Simulation summary

PBE0-D3(BJ)/SMD//B3LYP-D4 gives the cleavage of the Si–O bond by H3PO4 in water for the Si(OH)2F-OSi(OH)3 cluster model of SiO2 (6 additional explicit water molecules, 1 M etchant, associative mechanism) (remark: this method missed its lab check; the change with temperature is unreliable) a lg(k/s⁻¹) per bond from Eyring theory at 80 °C and c(etchant) = 1 mol/L of 3.0 and a lg(k/s⁻¹) per bond from Eyring theory at 160 °C and c(etchant) = 1 mol/L of 2.5.

HSE predicts that Cl_N in wurtzite AlN in P63mc, No. 186 (μ_tot(q = +2) = 0 μB, μ_tot(q = +1) = 1 μB) has a trap level Et − Ev (+1/+2) of 4.68 eV and a trap depth Ec − Et (+1/+2) of 0.91 eV.

r²SCAN predicts that a Ga atom (bonded to 4 O; 3.37 Å from the defect) at an O vacancy holding one H (charge -1; as H on metal; the missing O was bonded to 1 In and 3 Ga; nearest metals Ga at 1.7 Å, Ga at 1.9 Å, Ga at 2.2 Å, In at 2.5 Å and Ga at 3.4 Å) in indium gallium oxide (amorphous, 1 In per 2 Ga) (remark: not checked against measurements; a learned potential made the glass; it may ionize in a larger cell; metals trap two of the electrons, and in HSE06 such forms are almost never as stable as charge +1; without the cell's charged background, about 0.2 eV higher per unit of positive charge; with the core hole its sign may differ) has a Ga 1s binding energy shift without final-state effects, relative to the Ga average in the defect-free film of 0.38 eV and a change in the atom's initial-state Ga 1s binding energy on introducing the defect of 0.09 eV.

LAK on r2SCAN geometries gives an O atom (neighbours Ga at 1.88 Å (which has 4 O), Ga at 1.94 Å (5 O), Ga at 1.96 Å (4 O); 3.22 Å from the defect) at an O vacancy holding one H (charge +1; as H on metal; the missing O was bonded to 1 In and 2 Ga; nearest metals Ga at 1.8 Å, Ga at 2.2 Å, In at 3.3 Å, In at 3.4 Å and Ga at 3.5 Å) in amorphous indium gallium zinc oxide with an atomic ratio of In:Ga:Zn = 1:2:1 (remark: such values missed their lab check; a learned potential made the glass) a C_Q (e²qQ/h) of ¹⁷O of 5.37 MHz and an EFG asymmetry parameter η of 0.55.

r2SCAN on r2SCAN+rVV10 geometries predicts that an N atom (in H7NSi3; bonded to 3 Si) of reacted trisilylamine (split into H7NSi3 (on N) and 2 × H (on Ga)) on bare GaN(10-10) surface (at a coverage of 1.01/nm²) (remark: other products may be lower) has a ground-state QTAIM charge of N of -2.31 e, a Bader charge on N in the core-hole state, including the charge of the hole of -1.73 e and a Bader electron gain ΔN of the adsorbate in response to core ionization (overestimates the transferred charge) of 0.24.

rev-vdW-DF2 gives Al(CH3CH(CH2)CH3)2(dmap) adsorbed on Al/Cu-terminated η2-CuAl(001) (axes b < c < a) (dmap: 1-dimethylamino-2-propoxide) a change in zero-point energy upon adsorption of 0 eV, a Bader charge on the adsorbate (net) of -0.46 e, a ΔΦ (after minus before adsorption) at one adsorbate per 1.48 nm² of -0.83 eV and an ω_max of the adsorbate (harmonic) of 3051 cm⁻¹.

GGA-PBEsol predicts that tetragonal (P42/nmc) HfO2 with Ce on 12.5% of the cation sites (clamped to the polar phase's (111) plane at -2% biaxial strain, in its own lowest orientation, one quasi-random Hf28Ce4O64 cell) (remark: the same calculation in r2SCAN+rVV10 missed its lab check; the tetragonal cell is distorted, and is tetragonal only on average) has a ΔE vs. polar Pca21 film of 18.6 meV per formula unit.

transition-state theory on RPBE//r2SCAN+rVV10 predicts that the etch step *RuF3 + *F → RuF4(g) (the Ru is an adatom, and takes F from the terrace) on RuAl(110) at a terrace F density of 4.0 per nm² (surface unit cell of 1.00 nm²) (remark: not checked against measurements; its electronic state is in doubt; r2SCAN+rVV10's magnetism here may be an artefact; the products lie above the transition state) has a log10 of the rate coefficient for barrier crossing in s⁻¹ at 25 °C of -6.5, a log10 of the rate coefficient for barrier crossing in s⁻¹ at 250 °C of 1.7 and a log10 of the rate coefficient for barrier crossing in s⁻¹ at 600 °C of 6.1.

GGA-PBEsol gives the band of the wag of SiH2 bonded to two O (one mode per cell) at the reacting site after the step O-SiH2(NHtBu)* + H2O → O-SiH2(OH)* + tBuNH2 (earlier: SiH2(NHtBu)2 binds at O-H and loses NHtBu as tBuNH2) on amorphous InGaZnO4 with 6.9 OH/nm² (1.2 nm² supercell) (remark: not checked against measurements; one small patch, and a learned potential made the glass; the product may have lower forms) an IR intensity per cell from the dynamic dipole normal to the surface of 15 km/mol.

r2SCAN-D4//ωB97X-D3(BJ) predicts that the gas-phase O + RhH(PF3)4 abstraction product complex before dissociation into Rh(PF3)4 and OH (spin triplet) (remark: not checked against measurements) has a H(298 K) − ΣH(free reactants, 298 K) of -138.3 kJ/mol.

r2SCAN on r2SCAN+rVV10 geometries gives a surface Si atom (bonded to Si and 2 Ge, and to Cl of the adsorbate; 0.4 Å below the adsorbate-free surface's top heavy atom; one of 2 alike) beside reacted Cl2 (split into 2 × Cl (on Si)) on clean, dimerized Si0.5Ge0.5(100) with p(2x2) dimer buckling (at a coverage of 0.82/nm²) (remark: one random arrangement of the alloy; other products may be lower) a ground-state QTAIM charge of Si of 0.78 e, a Bader charge on Si in the core-hole state, including the charge of the hole of -0.10 e and a highest minus lowest initial-state Si 2p3/2 core-level shift (CLS) among like atoms of 0.32 eV.

HSE06 on r2SCAN geometries gives a Ga atom (bonded to 4 O; 3.42 Å from the defect) at an O vacancy holding one H (charge +1; as H on metal; the missing O was bonded to 1 In and 2 Zn; nearest metals Zn at 1.9 Å, Zn at 2.0 Å, In at 2.1 Å, In at 3.3 Å and Ga at 3.4 Å) in amorphous indium gallium zinc oxide with an atomic ratio of In:Ga:Zn = 3:1:2 (remark: such values missed their lab check; a learned potential made the glass) a ⁷¹Ga quadrupole coupling C_Q (eQV_zz/h) of 22.0 MHz.

PBEsol on r2SCAN geometries predicts that Mg on Si's site in Ni2Si in Pnma (remark: not checked against measurements) has a dissolution energy of Mg with elemental bulk Mg and Si as reference states of 1.35 eV.

HSE gives N on Si's site with added H near the interface of SiO2 on Si0.75Ge0.25(001) strained to Si (8.1 Å into the Si0.75Ge0.25 from interface 1) (remark: one site in one model; the passivant doesn't stay bonded at the defect; not checked against measurements) an energy of reaction for passivation, with the atomic chemical potential fixed by H2 molecules and EF at the centre of the Si0.75Ge0.25 band gap (negative if energy is released) of -0.48 eV.

G0W0@ωB97X-D3(BJ)//ωB97X-D3(BJ) gives gaseous SnCl4(PMe3) (name: tetrachloro(trimethylphosphine)tin) (remark: not checked against measurements) an electron binding energy of occupied level 2, numbered downward from the highest with degenerate levels taken together of 10.8 eV, an electron binding energy of occupied level 3, numbered downward from the highest with degenerate levels taken together of 11.3 eV, an electron binding energy of occupied level 4, numbered downward from the highest with degenerate levels taken together of 11.7 eV, an electron binding energy of occupied level 5, numbered downward from the highest with degenerate levels taken together of 13.1 eV, an electron binding energy of occupied level 6, numbered downward from the highest with degenerate levels taken together of 13.2 eV and an electron binding energy of occupied level 7, numbered downward from the highest with degenerate levels taken together of 13.5 eV.

rev-vdW-DF2 with HSE06 band edges predicts that Cl_i in bixbyite Dy2O3 (μi = μi(pure element) for every species) (remark: a lower state may be missing; the guest may have taken a host atom's site; the guest's 4f shell is frozen; not checked against measurements) has an E_form (EF at midgap) of 1.20 eV.